Computed values

MgZnSe$_2$ [R3m, No. 160] | DFT (PBE) | a-axis lattice constant 4.144 Å | unit-cell edge length c 20.36 Å | density 4.074 g/cm³ | mean nearest-neighbour distance 2.510 Å | shortest interatomic contact 2.480 Å